First-principles data

| Formula | Space group | System | Functional | Remark | Result |
|---|---|---|---|---|---|
| amorphous InGaZnO4 quenched at 3 K/ps | - | O atom (bonded to 1 In and 3 Zn; 2.88 Å from the defect) at an O vacancy holding one H (charge +1; as H on metal; the missing O was bonded to 3 Ga; nearest metals Ga at 1.6 Å, Ga at 2.1 Å, Ga at 2.7 Å, Ga at 2.8 Å and In at 3.3 Å) | HSE06 on r2SCAN geometries | such values missed their lab check; a learned potential made the glass; includes a lasting rearrangement of the glass | quadrupole coupling C_Q of ¹⁷O 1.76 MHz |
| isolated system of one neutral rubidium atom and one neutral lanthanum atom | - | lowest-energy electronic solution found, vs. two non-interacting atoms | scalar-relativistic r2SCAN | not checked against measurements; r2SCAN's free La atom has a configuration that isn't the lowest in CCSD(T) | interaction energy (3 Å apart) -0.136 eV; interaction energy (3.25 Å apart) -0.370 eV |
| formation of the AlH(NH2)⁺/NH2⁻ ion pair in electron collisions with free AlH(NH2)2 molecules | - | - | ωB97M-V//ωB97X-D3(BJ) | not checked against measurements | thermochemical threshold energy at 0 K 10.72 eV |
| Ge–O bond cleavage in Ge(OGeH3)(OH)2-OGeH3 (a cluster model of GeO2) by H2O2 in aqueous solution with the reagent's O–O bond left intact | - | 1 M etchant, 3 more waters treated explicitly, associative channel | B3LYP-D4/C-PCM | this method missed its lab check; a lower path may exist | Gibbs energy rise at 25 °C (between the two points that set ωB97M-V's barrier) 67.8 kJ/mol |
| gas-phase reaction SiH3(NsBu2) + HF → SiH3F + HNsBu2 | - | - | transition-state theory on PBE0-D3(BJ) | not checked against measurements; the barrier from the reactants' complex may be much higher | log10 of the rate per molecule in s⁻¹ under 100 Pa of the co-reactant (200 °C) 1.0; log10 of the rate per molecule in s⁻¹ under 100 Pa of the co-reactant (300 °C) 1.1; log10 of the rate per molecule in s⁻¹ under 100 Pa of the co-reactant (400 °C) 1.2 |
| cyclo[CH2CHCHCHCHCH] adsorbed on Mo/N-terminated β-Mo2N(001) | - | - | RPBE//rev-vdW-DF2 | the same calculation in rev-vdW-DF2 missed its lab check | formation energy (against CH4(g) and H2(g)) 6.43 eV |
| Gd-doped, O-deficient tetragonal Hf0.5Zr0.5O2 (P42/nmc) with Gd on 6.25% of cation sites and compensating vacancies on 1.56% of O sites | - | fully relaxed, single Hf15Zr15Gd2O63 SQS | r2SCAN+rVV10 | the tetragonal cell is distorted, and is tetragonal only on average; the cell is held, and may deform if free; the atoms moved further after the cell was relaxed, which leaves some stress | effective polar phonon frequency 220 cm-1 |
| amorphous indium gallium oxide with an atomic In:Ga ratio of 1:1 | - | Ga atom (neighbours O at 1.83, 1.84 and 1.88 Å; H at 1.58 Å; nearest metal Ga at 2.97 Å; 1.58 Å from the defect) at an O vacancy holding one H (charge 0; as H on metal; the missing O was bonded to 2 In and 1 Ga; nearest metals Ga at 1.8 Å, In at 2.3 Å, In at 2.6 Å, In at 3.7 Å and In at 3.7 Å) | r2SCAN meta-GGA | a learned potential made the glass; it may ionize in a larger cell; this form is never the stable one in HSE06 | net s spin on the atom (in its PAW sphere) 0.009 electrons; net p spin on the atom (in its PAW sphere) 0.012 electrons; net d spin on the atom (in its PAW sphere) 0.001 electrons |
| the gas-phase dissociation GaH2(OtBu)⁻ → GaH2 + OtBu⁻ | - | - | ωB97M-V//ωB97X-D3(BJ) | not checked against measurements | dissociation energy at 0 K 2.48 eV |
| IrPdB | Fdd2 | r2SCAN structure, axes c < a < b | HSE06 + Boltzmann transport with a constant mean free path | the same calculation in r2SCAN missed its lab check | apparent carrier density from the size of the mean Hall coefficient at 295 K 3.12 ×10²² cm⁻³; Hall mobility at 295 K per nm of mean free path 1.10 cm²/(V s) |
| gas-phase dissociative ionization e⁻ + n-C6H14 → CH3CH2CH2CH2CH2 + CH3⁺ + 2 e⁻ | - | parent molecule: hexane | CCSD(T)//ωB97X-D3(BJ) | - | thermochemical threshold energy at 0 K 13.59 eV |
| the gas-phase reaction SbH2(SMe) → SbH + MeSH | - | - | r2SCAN-D4//PBE0-D3(BJ) | not checked against measurements; the products need a change of spin | activation enthalpy at 298 K (one step) 143.3 kJ/mol |